Computed values

Calculations on the magnesium silver antimonide MgAgSb (P4/mmm, #123) with r²SCAN yield a magnetic moment per atom of 0.0 μB/atom.